First-principles data

r2SCAN gives Cm6OsO12 (space group R-3) a nearest neighbours (Os–O) of 1.98 Å and a nearest neighbours (Cm–O) of 2.26 Å.

r2SCAN + SOC predicts that LiAgN2O6 (space group C2/c) has a valence spin splitting of 0.00 meV, a valence spin splitting coefficient α of 0.00 eV Å, a conduction spin splitting of 0.00 meV and a conduction spin splitting coefficient α of 0.00 eV Å.